Computed values

## zincblende boron nitride, B-site Mg complexed with B-site Be, net charge -1, electron spin 1/2, roughly Cs local symmetry
PBEsol on HSE06 geometries results
total spin population on the B atoms: 0.02 electrons
total spin population on the Be atoms: 0.01 electrons
total spin population on the Mg atoms: 0.03 electrons
total spin population on the N atoms: 0.94 electrons

## MgO in Fm-3m, B on Mg's site next to F on O's site, charge +1, spin 1/2, about Cs symmetry
HSE06 results
total spin population on the B atoms: 0.64 electrons
total spin population on the F atoms: 0.05 electrons
total spin population on the Mg atoms: 0.05 electrons
total spin population on the O atoms: 0.26 electrons